DFT results

Task: estimate the LAK on r²SCAN geometries result for an In atom (bonded to 6 O; 3.68 Å from the defect) at interstitial H (charge -1; as H on metal; nearest metals In at 1.8 Å, Zn at 2.0 Å, Zn at 2.4 Å, Zn at 2.5 Å and In at 3.2 Å) in amorphous InGaZnO4 of low density (5.24 g/cm³) (remark: such values missed their lab check, which had only other elements; a learned potential made the glass; usually not the lowest form at this charge).
Answer: indium-115 quadrupolar coupling C_Q -151 MHz